DFT results

[B2GP-PLYP-D3(BJ)//ωB97X-D3(BJ)] gaseous AlF3(py), name: trifluoro(pyridine)aluminium (remark: not checked against measurements): vertical ionization energy = 11.09 eV, adiabatic ionization energy = 10.68 eV, vertical electron affinity = 0.55 eV, adiabatic electron affinity = 1.02 eV, anion vertical detachment energy = 1.33 eV
[B2GP-PLYP-D3(BJ)//ωB97X-D3(BJ)] gaseous ZnCl(OAc), name: (acetato)chlorozinc (remark: not checked against measurements): vertical ionization energy = 10.80 eV, adiabatic ionization energy (the cation is rearranged) = 10.34 eV, adiabatic electron affinity = 0.82 eV, anion vertical detachment energy = 2.11 eV
[CCSD(T)//ωB97X-D3(BJ)] gaseous Zn(SH)2, name: bis(sulfanyl)zinc (remark: not checked against measurements): vertical ionization energy = 9.88 eV, adiabatic ionization energy = 9.68 eV, adiabatic electron affinity = 0.64 eV, anion vertical detachment energy = 1.77 eV
[r2SCAN-D4//ωB97X-D3(BJ)] gaseous GeH2(tBu), name: (tert-butyl)dihydridogermanium (remark: not checked against measurements): vertical ionization energy = 7.86 eV, adiabatic ionization energy = 7.04 eV, vertical electron affinity = 0.85 eV, adiabatic electron affinity = 1.52 eV, anion vertical detachment energy = 1.98 eV
[ωB97M-V//ωB97X-D3(BJ)] gaseous HfCl(OEt), name: chloro(ethoxo)hafnium (remark: not checked against measurements; the spin-orbit correction may lower a closed shell slightly too much): vertical ionization energy = 7.41 eV, adiabatic ionization energy = 6.89 eV, vertical electron affinity = 0.48 eV, adiabatic electron affinity = 0.66 eV
[PBE0-D3(BJ)//ωB97X-D3(BJ)] gaseous Mo(CO)4(PMe3), name: tetracarbonyl(trimethylphosphine)molybdenum (remark: not checked against measurements): vertical ionization energy = 7.53 eV, adiabatic ionization energy = 7.26 eV, vertical electron affinity = 1.21 eV, adiabatic electron affinity = 1.42 eV, anion vertical detachment energy = 1.69 eV
[B2GP-PLYP-D3(BJ)//ωB97X-D3(BJ)] gaseous WHF4, name: tetrafluorohydridotungsten (remark: not checked against measurements): vertical ionization energy = 9.46 eV, adiabatic ionization energy = 8.90 eV, vertical electron affinity = 1.54 eV, adiabatic electron affinity = 2.29 eV, anion vertical detachment energy = 2.84 eV
[PBE0-D3(BJ)//ωB97X-D3(BJ)] gaseous InCl2(SMe), name: dichloro(methanethiolato)indium (remark: not checked against measurements): vertical ionization energy = 9.57 eV, adiabatic ionization energy = 9.09 eV, vertical electron affinity = 0.74 eV, adiabatic electron affinity = 1.98 eV, anion vertical detachment energy = 3.11 eV
[ωB97M-V//ωB97X-D3(BJ)] gaseous SiMe2(NiPr2), name: (diisopropylamido)dimethylsilicon (remark: not checked against measurements): vertical ionization energy = 6.11 eV, adiabatic ionization energy = 5.09 eV, vertical electron affinity = 0.13 eV, adiabatic electron affinity = 1.02 eV, anion vertical detachment energy = 1.64 eV
[B2GP-PLYP-D3(BJ)//ωB97X-D3(BJ)] gaseous TiCp(OMe)2, name: (cyclopentadienyl)dimethoxotitanium (remark: not checked against measurements): vertical ionization energy = 6.26 eV, adiabatic ionization energy = 6.13 eV
[r2SCAN-D4//ωB97X-D3(BJ)] gaseous MoCl2Br3, name: tribromodichloromolybdenum (remark: not checked against measurements): vertical ionization energy = 8.62 eV, vertical electron affinity = 3.26 eV, adiabatic electron affinity = 3.97 eV, anion vertical detachment energy = 3.88 eV
[B2GP-PLYP-D3(BJ)//ωB97X-D3(BJ)] gaseous Sn(tBu)(NMe2)2, name: (tert-butyl)bis(dimethylamido)tin (remark: not checked against measurements): vertical ionization energy = 6.29 eV, adiabatic ionization energy = 5.85 eV, vertical electron affinity = 1.33 eV, adiabatic electron affinity = 1.98 eV, anion vertical detachment energy = 2.29 eV
[PBE0-D3(BJ)//ωB97X-D3(BJ)] gaseous In(OMe)2, name: dimethoxoindium (remark: not checked against measurements): vertical ionization energy = 8.17 eV, adiabatic ionization energy = 7.45 eV, vertical electron affinity = 1.88 eV, adiabatic electron affinity = 2.45 eV, anion vertical detachment energy = 2.78 eV
[B2GP-PLYP-D3(BJ)//ωB97X-D3(BJ)] gaseous AlCl(NEtMe), name: chloro(ethylmethylamido)aluminium (remark: not checked against measurements): vertical ionization energy = 7.81 eV, adiabatic ionization energy (the cation is rearranged) = 6.60 eV, vertical electron affinity = 1.05 eV, adiabatic electron affinity = 1.66 eV, anion vertical detachment energy = 2.10 eV
[CCSD(T)//ωB97X-D3(BJ)] gaseous GaCl2(NH2), name: amidodichlorogallium: vertical ionization energy = 10.46 eV
[ωB97M-V//ωB97X-D3(BJ)] gaseous SnH3Br, name: bromotrihydridotin (remark: not checked against measurements): vertical ionization energy = 10.36 eV, adiabatic ionization energy = 9.96 eV, adiabatic electron affinity = 0.71 eV, anion vertical detachment energy = 2.24 eV
[r2SCAN-D4//ωB97X-D3(BJ)] gaseous CF3OCF=CF2, name: perfluoro(methyl vinyl ether) (remark: this method's mean absolute error is over its lab check's limit): vertical ionization energy = 10.15 eV, adiabatic electron affinity = 0.44 eV
[ωB97M-V//ωB97X-D3(BJ)] gaseous ScBr2(NH2), name: amidodibromoscandium (remark: not checked against measurements): vertical ionization energy = 10.24 eV, adiabatic ionization energy = 9.43 eV, vertical electron affinity = 1.02 eV, adiabatic electron affinity = 1.30 eV, anion vertical detachment energy = 1.51 eV
[PBE0-D3(BJ)//ωB97X-D3(BJ)] gaseous Ge(dmamp), name: (1-dimethylamino-2-methyl-2-propoxo)germanium (remark: not checked against measurements): vertical ionization energy = 5.42 eV, adiabatic ionization energy = 5.19 eV, adiabatic electron affinity (the anion is rearranged) = 0.18 eV, anion vertical detachment energy (the anion is rearranged) = 0.95 eV
[ωB97M-V//ωB97X-D3(BJ)] gaseous AgCl(PH3), name: chloro(phosphine)silver (remark: not checked against measurements): vertical ionization energy = 9.42 eV, adiabatic ionization energy = 9.31 eV, vertical electron affinity = 0.07 eV, adiabatic electron affinity = 0.30 eV, anion vertical detachment energy = 0.91 eV
[PBE0-D3(BJ)//ωB97X-D3(BJ)] gaseous Ru(CO)(CNMe), name: carbonyl(methyl isocyanide)ruthenium (remark: not checked against measurements; a ground state's spin is unsure): vertical ionization energy = 6.64 eV, adiabatic ionization energy = 6.34 eV, vertical electron affinity = 0.53 eV, adiabatic electron affinity = 0.93 eV
[r2SCAN-D4//ωB97X-D3(BJ)] gaseous MoCpMe2, name: (cyclopentadienyl)dimethylmolybdenum (remark: not checked against measurements; a ground state's spin is unsure): vertical ionization energy = 6.77 eV, adiabatic ionization energy = 6.05 eV, vertical electron affinity = 0.57 eV, adiabatic electron affinity = 0.68 eV, anion vertical detachment energy = 0.72 eV
[r2SCAN-D4//ωB97X-D3(BJ)] gaseous Zn(OSiMe3), name: (trimethylsiloxo)zinc (remark: not checked against measurements): vertical ionization energy = 8.50 eV, adiabatic ionization energy (the cation is rearranged) = 6.13 eV, vertical electron affinity = 1.63 eV, adiabatic electron affinity = 1.87 eV, anion vertical detachment energy = 2.28 eV
[ωB97M-V//ωB97X-D3(BJ)] gaseous InCl(OH)2, name: chlorodihydroxoindium (remark: not checked against measurements): vertical ionization energy = 11.58 eV, adiabatic ionization energy = 10.44 eV, vertical electron affinity = 0.57 eV, adiabatic electron affinity = 1.71 eV, anion vertical detachment energy = 2.90 eV